Computed values

Formula  Space group  System  Functional  Result
C11b AlCr2  -  Au(Cr), 1/18 substitution  r2SCAN  lattice constant a 2.928 angstrom; lattice constant c 8.782 angstrom; ⟨d⟩ from the doped site to its 4 NNs 2.533 angstrom; ΔV/V (per-atom volumes) 1.633 %
tetragonal InBN2  I-42d  C(N), 1/16 substitution  r2SCAN  lattice constant a 4.514 angstrom; lattice constant c 7.649 angstrom; ⟨d⟩ from the doped site to its 2 NNs 1.646 angstrom; ΔV/V (per-atom volumes) 0.999 %
La2PdAl2  C2/m  Ga substituting for Al (4-fold site), 1 in 12  r2SCAN  lattice constant a 10.83 angstrom; unit-cell parameter b 4.745 angstrom; ⟨d⟩ from the doped site to its 4 NNs 2.679 angstrom; ΔV/V (per-atom volumes) 0.309 %
Ba2Nb5O9  P4/mmm  W substituting for Nb (5-fold site), 1 in 10  r2SCAN  lattice constant a 4.171 angstrom; lattice constant c 12.21 angstrom; ⟨d⟩ from the doped site to its 5 NNs 2.076 angstrom; ΔV/V (per-atom volumes) -0.698 %
tetragonal indium bismuthide  P4/nmm  Mn(In), 1/16 substitution  r2SCAN  lattice constant a 4.824 angstrom; lattice constant c 5.412 angstrom; ⟨d⟩ from the doped site to its 12 NNs 3.521 angstrom; ΔV/V (per-atom volumes) 0.104 %
orthorhombic AuNi3Sr2Sb4  C222  As(Sb) (site 1 of 3), 1/12 substitution  r2SCAN  lattice constant a 6.437 angstrom; unit-cell parameter b 6.439 angstrom; lattice constant c 10.35 angstrom; ⟨d⟩ from the doped site to its 4 NNs 2.455 angstrom; ΔV/V (per-atom volumes) -1.328 %
tetragonal CuBaTe2  P4/nmm  -  r2SCAN  lattice constant a 4.910 angstrom; lattice constant c 10.31 angstrom; mass per unit volume 6.090 g cm⁻³; ⟨d_NN⟩ 2.838 angstrom; avg. distance from Ba to its 14 NNs 3.819 angstrom
Ti2RhGa3  P63/mmc  Si substituting for Ga (11-fold site), 1 in 18  r2SCAN  lattice constant a 4.302 angstrom; lattice constant c 11.35 angstrom; ⟨d⟩ from the doped site to its 11 NNs 2.740 angstrom; ΔV/V (per-atom volumes) -0.436 %
1T-NbS2  P-3m1  Si substituting for S, 12.5% Si  r²SCAN+D3(BJ)  lattice constant a 3.355 angstrom; lattice constant c 5.639 angstrom; ⟨d⟩ from the doped site to its 3 NNs 2.597 angstrom; ΔV/V (per-atom volumes) -4.978 %
ordered WSe0.5Te1.5  -  Cl(Te) (site 1 of 3) in a sheet, 1/18 substitution  r2SCAN  lattice constant a 3.491 angstrom; unit-cell parameter b 6.057 angstrom; out-of-plane distance between the outermost atoms 3.681 angstrom; ⟨d⟩ from the doped site to its 3 NNs 2.507 angstrom; per-atom area change ΔA/A_0 -0.062 %
Mg2CdZnTe4  Cm  -  r2SCAN  lattice constant a 15.00 angstrom; unit-cell parameter b 4.514 angstrom; lattice constant c 7.849 angstrom
rhombohedral Al2Ga2N3P  R3m  -  PBEsol  lattice constant a 3.272 angstrom; lattice constant c 33.13 angstrom